First-principles data

P21/c Hf0.5Zr0.5O2 co-doped with 12.5% La and 6.25% Ti on the cation sublattice, charge-compensated by vacancies on 3.12% of O sites, fully relaxed, single Hf13Zr13La4Ti2O62 SQS / r2SCAN+rVV10 / average bond distance of La to its bonded neighbors: 2.390 Å